DFT results

RPBE ΔSCF on r2SCAN+rVV10 geometries predicts that a surface Ti atom (bonded to 5 N, and to Cl of the adsorbate; 0.1 Å below the adsorbate-free surface's top heavy atom; one of 3 alike) beside intact adsorbed Si(nPr)Cl3 on bare TiN(100) (coverage 0.86 per nm²) (remark: its lab check passed, but had no case like this; at best metastable, as a reacted form is lower; a bond of the surface opens) has a Ti 2p3/2 CLS relative to the substrate component of 0.06 eV. RPBE ΔSCF on r2SCAN+rVV10 geometries predicts that a surface Ti atom (bonded to 8 Si, and to C and Co of the adsorbate; level with the adsorbate-free surface's top heavy atom) beside reacted CoCp(CO)2 (split into C5H5Co (on Si and Ti), CO (on Ti) and CO (on Si and Ti)) on clean C54 TiSi₂(001) surface (coverage 0.64 per nm²) (remark: its lab check passed, but had no case like this; the thin slab distorts; the surface is metastable, as it has a lower form; other products may be lower) has a Ti 2p3/2 CLS relative to the substrate component of 0.27 eV.